Simulation summary

Formula & Symmetry & Case & Theory & Remark & Work function [eV] & lab value \\
\hline
SnNiLaH₂(112̄0) slab & P6₃/mmc & 8.9 Å thick film & PBEsol & - & 3.98 & - \\
LaB₅C(110) slab & P4mm & 11.8 Å thick film & PBE & - & 4.52 & - \\
Au₃Li & - & slab model of the (111) surface, ~9 Å thick, outermost Au replaced by Pd & vdW-DF-C09 & - & 4.61 & - \\
HfPtSi2 & Pmn21 & (100) surface, 8.2 Å film & PBE & - & 4.23 & - \\
PdHfSi & - & slab model of the (001) surface, ~11 Å thick, outermost Si replaced by Pb & r2SCAN & - & 4.02 & - \\
alpha-Ti₂O₃(0001) slab & - & 4.6 Å thick film & PBE & - & 3.28 & Ti2O3 (R-3c): work function = 3.9 eV (single crystal, (10-12) face, UHV cleaved) \\
TiW4 & Fmmm & (010) surface, 9.0 Å film & PBEsol & - & 4.87 & - \\
Hf₂SSe₂Te & Pm & ultrathin sheet, number of layers: 2 & PBE+D3(BJ) & doubtful & 4.87 & - \\
LiIrGa2 & - & (110) film, about 8 Å thick, with Ag for the outermost Li & PBEsol & - & 4.67 & - \\
Ga₂BaLi₂(100) slab & I4/mmm & 4.9 Å thick film & PBEsol & - & 2.49 & - \\
CrAgTe₂(112̄0) slab & P3̄m1 & 6.3 Å thick film & AM05 & - & 4.69 & - \\
Al₄Cu₃(100) slab & C2/m & 4.4 Å thick film & PBE+D3 & - & 4.31 & - \\